Calculated properties

amorphous InGaZnO₄, O atom (neighbours Ga at 1.82 Å (which has 3 O), Ga at 1.84 Å (4 O), Zn at 1.99 Å (4 O); 3.09 Å from the defect) at an O vacancy (charge +1; the missing O was bonded to 1 In, 1 Ga and 2 Zn; nearest metals Ga at 1.9 Å, Zn at 2.0 Å, In at 2.5 Å, Zn at 2.6 Å and Zn at 3.3 Å) by HSE06 on r2SCAN geometries (remark: not checked against measurements; a learned potential made the glass; it may ionize in a larger cell; this form is never the stable one in HSE06) => isotropic ¹⁷O hyperfine coupling -40.6 MHz, principal ¹⁷O hyperfine value (smallest in size) -33.4 MHz, principal ¹⁷O hyperfine value (middle in size) -33.8 MHz, principal ¹⁷O hyperfine value (largest in size) -54.6 MHz